Within r2SCAN+D3(BJ), ZrTaSTe3 [P3m1] (+3% biaxial strain in the (0001) plane, other dimensions held) is found to have an electronic density of states near the Fermi level (within about 0.2 eV) of 0.645 states/eV per atom, a strain energy of 16.93 meV atom⁻¹ and a direction-averaged in-plane stress σ$_{ip}$ (positive for tension) of 3.233 GPa.

MgY [No. 221] (keeping the MgLa lattice) was studied in GW (G₀W₀@PBE), where its electronic density of states near the Fermi level (within about 0.2 eV) equals 1.156 states/eV per atom and its mean Fermi velocity ⟨v$_F$⟩ equals 3.834 10⁵ m/s.

Within r²SCAN, SrHfTeO$_6$ [No. 149] is found to have a theoretical density of 6.144 g cm⁻³, a ⟨d$_{NN}$⟩ of 2.017 Å, a lattice constant a of 5.371 Å, a lattice parameter c of 5.298 Å and an average Hf-site bond length (6 nearest neighbors) of 2.079 Å.

GaAl$_2$Te$_3$ [No. 12] was studied in r2SCAN+D3(BJ), where its electron effective mass equals 0.36 mₑ.

Within HSE, rock salt scandium monoselenide (-3% isotropic strain within the (111) plane) is found to have a calculated band-gap energy of 0.0 eV.

TiRuPtCu [No. 47] (at a pressure of 6 GPa) was studied in r²SCAN, where its atomic volume equals 13 Å3/atom.

Within GGA-PBEsol, CaPdMn [No. 74] (remark: not the ground state) is found to have a polycrystalline longitudinal sound velocity of 4.657 km/s, an aggregate shear-wave velocity V$_S$ of 2.524 km/s and an elastic Debye temperature θ$_D$ of 317.3 K.

Within GGA-PBEsol, Ge$_7$Si$_2$C [No. 160] is found to have an atomic volume of 20 Å3/atom.